Simulation summary

r2SCAN run on S4 Ti3 [No. 12] finished: magnetic moment = 0.2 Bohr magnetons per atom
r2SCAN+rVV10 run on Ni1 Se2 V1 [No. 14] finished: absolute value of the nuclear quadrupole coupling constant of vanadium = 4.15 MHz, highest NQR transition frequency for V = 0.816 MHz
r2SCAN+rVV10 run on EuAu3(CN)6·3H2O [P63/mcm] finished: Bader volume averaged over Eu sites = 15.2 Å3, Bader volume averaged over Au sites = 23.4 Å3, Bader volume averaged over C sites = 10.8 Å3, Bader volume averaged over O sites = 16.8 Å3, Bader volume averaged over N sites = 18.5 Å3, Bader volume averaged over H sites = 2.0 Å3
r2SCAN+rVV10 run on Cu2 Rb1 Sc3 Te6 [No. 12] finished: V/N = 29 Å³ per atom